hexagonal Sr2NiCuP2 (P-6m2, No. 187) by WC → average DOS within approximately ±0.2 eV of the Fermi level 0.400 states/eV per atom